Calculated properties

CeF6Zn (Fm-3m) / r²SCAN+U / density: 3.64 g/cm³
Cu3Mn2O6 (C2/m) / r2SCAN / volume: 12.3 Å³ per atom